Calculated properties

According to r2SCAN+U+rVV10, hexagonal CsMnBr3 in P6_3/mmc, hexagonal has a rms displacement along one axis at 0 K (Cs) of 0.054 Å, a rms displacement along one axis at 0 K (Mn) of 0.053 Å and a rms displacement along one axis at 0 K (Br) of 0.052 Å.

According to hybrid DFT (HSE06), Sc 2p3/2 in orthorhombic MgScGaS4 in Pnma, orthorhombic has a binding energy from the valence band top of 399.14 eV.

According to DFT (r2SCAN), Cu2As in P4/nmm has a rms displacement along one axis at 0 K (Cu) of 0.051 Å and a rms displacement along one axis at 0 K (As) of 0.043 Å.

According to r2SCAN + SOC, n-type conduction in tetragonal La2AgCuO2S2 in P-4m2, tetragonal has a Seebeck coefficient at 600 K (doping 1e+18 per cm³) of -471 μV/K, a Seebeck coefficient at 600 K (doping 1e+19 per cm³) of -277 μV/K, a Seebeck coefficient at 600 K (doping 1e+20 per cm³) of -112 μV/K and a Seebeck coefficient at 600 K (doping 1e+21 per cm³) of -26 μV/K.

According to r2SCAN+U, tetragonal La2CoTi3O10 in I-4m2, tetragonal (remark: without LO-TO splitting) has a highest zone-center phonon of 824 cm⁻¹.

According to r2SCAN+rVV10, NbCl4 in C2/m (at 300 K) has a median speed (heat carriers along the worst direction) of 1.3 km/s and a median lifetime (heat carriers along the worst direction) of 7.8 ps.

At the r2SCAN + SOC level, p-type carriers in stannite Cu2CdSiTe4 in I-42m, tetragonal (remark: The undoped crystal's own electrons and holes change the coefficient by 10 μV/K or more up to 10¹⁸ per cm³ at 600 K and up to 10¹⁹ at 900 K, and the second set's often at heavier doping and lower temperature too. Those values hang on the gap, and on giving electrons and holes the same relaxation time. r2SCAN usually makes a gap too narrow. HSE06 gives these bands a gap of 1.10 eV) shows a Seebeck coefficient at 900 K (doping 1e+18 per cm³) of 38 μV/K, a Seebeck coefficient at 900 K (doping 1e+19 per cm³) of 382 μV/K, a Seebeck coefficient at 900 K (doping 1e+20 per cm³) of 230 μV/K and a Seebeck coefficient at 900 K (doping 1e+21 per cm³) of 103 μV/K.

At the HSE06 + SOC level, n-type conduction in rhombohedral HfZnPN in R-3m, rhombohedral shows a highest power factor over relaxation time (300 K) of 14 ×10¹⁰ W/(m K² s), a highest power factor over relaxation time (600 K) of 29 ×10¹⁰ W/(m K² s) and a highest power factor over relaxation time (900 K) of 42 ×10¹⁰ W/(m K² s).

According to HSE06 + SOC, p-type carriers in rhombohedral ordered Sn0.125Ge0.875Te in R3m, rhombohedral has a Seebeck coefficient at 300 K (doping 1e+18 per cm³) of 466 μV/K, a Seebeck coefficient at 300 K (doping 1e+19 per cm³) of 275 μV/K, a Seebeck coefficient at 300 K (doping 1e+20 per cm³) of 113 μV/K and a Seebeck coefficient at 300 K (doping 1e+21 per cm³) of 23 μV/K.

According to r2SCAN and r2SCAN+rVV10, orthorhombic Ag2S3 in Fdd2, orthorhombic (remark: has imaginary modes) has a static dielectric constant of 10.0.

At the r2SCAN+rVV10 level, tetragonal AuInTe2 in I-42m, tetragonal shows an isochoric specific heat at 298 K of 0.171 J/(g K).

According to r2SCAN and r2SCAN+rVV10, CdSnAsP in Cc has a highest polar longitudinal frequency of 346 cm-1.